hybrid DFT (HSE06) gives La₂AgSi₃ (space group P6̄m2, hexagonal) a D(E) averaged from about 0.2 eV below to about 0.2 eV above EF of 0.449 states/eV per atom.

DFT (PBEsol) gives a neutral V_Zn center (site 1 of 3) in ordered Cd₀.₅Zn₀.₅S (space group P3m1, trigonal) (36-atom supercell) an average nearest-neighbor outward relaxation at the defect site of -0.008 Å and a displacement d_max of the most displaced host atom of 0.276 Å.

vdW-DF-cx predicts that Ba₄SnF₁₀ (space group I4/m, tetragonal) (remark: doubtful: it includes the strain energy of another functional's geometry) has an E_f of -3.8 eV atom⁻¹.

DFT (PBEsol) gives Cd₃Hg₂S₄Se (space group I4̄m2, tetragonal) a bulk elastic modulus of 59 GPa.

BEEF-vdW predicts that the (101) surface of Rb2PoCl6 (space group I4/m) (11.9 Å film) has an EA of 3.5 eV.

PET-MAD-S 1.6 (machine-learned potential) predicts that the (100) surface of CsRbPdS2 (space group Imm2) (11.0 Å film) has a surface formation energy of 0.7 J/m2.

hybrid DFT (HSE06) gives the (112̄0) surface plane of Mg₂LaAu₄Zn (space group R3̄m, rhombohedral) (9.0 Å slab) a calculated bandgap of 0.0 eV.

OFR2 predicts that a C_S center (4-fold site) in trivanadium tetrasulfide (space group P6₃/m, hexagonal) (sublattice concentration 1/16) (remark: doubtful: it includes the strain energy of another functional's geometry) has a substitution energy of 3.1 eV.